{"formula": "α-cristobalite SiO₂(101) surface with 4.9 single silanol groups per nm²", "case": "C atom (in C8H20HfN2; bonded to 2 H, N and C; C-N 1.47 Å, C-C 1.53 Å; one of 3 alike) of the adsorbed product of the step O-Hf(NEt2)3* + H → O-Hf(NEt2)2* + HNEt2 (earlier: Hf(NEt2)4 binds at O-H and loses NEt2 as HNEt2), coverage = 0.61/nm2", "xc": "r²SCAN ΔSCF on r²SCAN+rVV10 geometries", "remark": "its lab check passed, but had no case like this; the product may have lower forms", "C 1s binding energy (referenced to the vacuum level of the adsorbate-free surface, calibrated to one measured line) [eV]": 290.49}